Compound; Case; Method; Remark; Shortest edge of the pseudocubic cell [Å]; Middle edge of the pseudocubic cell [Å]; Longest edge of the pseudocubic cell [Å]
La,Ce-codoped t-ZrO2 (P42/nmc) with 6.25% La and 3.12% Ce on the cation sublattice and 1.56% of O sites vacant for charge compensation; stress-free, one quasi-random Zr29La2CeO63 cell; DFT-PBEsol; not checked against measurements; 5.118; 5.134; 5.185
P21/c HfO2 with 3.12% of the cations replaced by Be, charge-balanced by O vacancies at 1.56% site concentration; clamped to the polar phase's (001) plane at 0% biaxial strain, in its own lowest orientation, one quasi-random Hf31BeO63 cell; DFT (LDA); not checked against measurements; 4.992; 5.182; 5.208
Ge-doped m-ZrO2 (space group P21/c), 6.25 cat.% Ge, with uncompensated O vacancies at 1.56% of O sites; stress-free, one quasi-random Zr30Ge2O63 cell; DFT (LDA); not checked against measurements; 5.076; 5.163; 5.254
P21/c monoclinic phase of HfO2 with Ti dopants occupying 6.25% of cation sites; clamped to the polar phase's (001) plane at -2% biaxial strain, in its own lowest orientation, one quasi-random Hf30Ti2O64 cell; DFT-PBEsol; not checked against measurements; 4.899; 5.114; 5.329
tetragonal (P42/nmc) phase of Hf0.5Zr0.5O2 doped with Y on 12.5% of cation sites, with 3.12% of the O sites vacant for charge compensation; clamped to the polar phase's (111) plane at +2% biaxial strain, in its own lowest orientation, one quasi-random Hf14Zr14Y4O62 cell; DFT-r2SCAN; "not checked against measurements; the tetragonal cell is distorted, and is tetragonal only on average"; 5.152; 5.167; 5.219
antipolar orthorhombic (Pbca) Hf0.5Zr0.5O2 with Mg on 3.12% of the cation sites and compensating vacancies on 1.56% of the O sites; clamped to the polar phase's (111) plane at -1% biaxial strain, in its own lowest orientation, one quasi-random Zr16Hf15MgO63 cell; r2SCAN+rVV10; not checked against measurements; 5.004; 5.059; 5.222
tetragonal (P42/nmc) Hf0.5Zr0.5O2 with Sc on 12.5% of the cation sites and compensating vacancies on 3.12% of the O sites; clamped to the polar phase's (001) plane at -2% biaxial strain, in its own lowest orientation, one quasi-random Hf14Zr14Sc4O62 cell; DFT-r2SCAN; "not checked against measurements; the tetragonal cell is distorted, and is tetragonal only on average"; 4.953; 5.130; 5.197
P21/c monoclinic phase of HfO2 with Ti dopants occupying 3.12% of cation sites; stress-free, one quasi-random Hf31TiO64 cell; DFT-PBEsol; not checked against measurements; 5.089; 5.167; 5.266